formula	space group	case	method	remark	²⁹Si isotropic hyperfine coupling constant [MHz]	anisotropic ²⁹Si hyperfine constant b (A∥ = a + 2b) [MHz]
alpha-quartz SiO2	P3221	interstitial F next to interstitial F, charge -1, spin 1/2, about C1 symmetry, nucleus: Si with 4 O at 1.60 to 1.66 Å, 1.66 Å from the atom with the most spin	DD-PBE0 on HSE06 geometries	this charge is never the stable one; HSE06, which gave the structure, may spread the hole too far; the isotropic part lacks core polarization	25.0	-1.28
β-Si3N4	P63/m	interstitial H next to interstitial H, charge -1, spin 1/2, about Cs symmetry, nucleus: Si with 4 N at 1.71 to 1.74 Å, 5.58 Å from the atom with the most spin	DD-PBE0 on HSE06 geometries	this charge is never the stable one; the isotropic part lacks core polarization	-11.1	-0.60
4H-SiC	P63mc	B on C's site next to interstitial H, 4H polytype, charge -1, spin 1/2, on the quasi-cubic site of C, about Cs symmetry, nucleus: Si with 1 H at 1.68 Å, 3 C at 1.87 to 1.90 Å and 1 B at 1.98 Å, 1.68 Å from the atom with the most spin	HSE06	this charge is never the stable one; the isotropic part lacks core polarization	-45.8	-4.90
diamond cubic Si	Fd-3m	complex formed by interstitial C and substitutional Al, charge 0, spin 1/2, about C2v symmetry, nucleus: Si with 4 Si at 2.35 to 2.36 Å, 8.95 Å from the atom with the most spin, mean of 4 alike	HSE06	rough, as it's sensitive to the k-mesh; the isotropic part lacks core polarization	-4.40	-0.22
Si2N2O	Cmc21	F on O's site next to a vacancy of N, charge +1, spin 1/2, about C1 symmetry, nucleus: Si with 1 O at 1.61 Å and 2 N at 1.70 to 1.73 Å, with the most spin	HSE06	this charge is never the stable one; the isotropic part lacks core polarization	-353	-29.0
hafnon (HfSiO4)	-	complex formed by an O vacancy and an O vacancy, charge +1, spin 1/2, about C2v symmetry, nucleus: Si with 4 O at 1.62 to 1.65 Å, 5.43 Å from the atom with the most spin, mean of 2 alike	DD-PBE0 on HSE06 geometries	the isotropic part lacks core polarization	-11.3	-0.49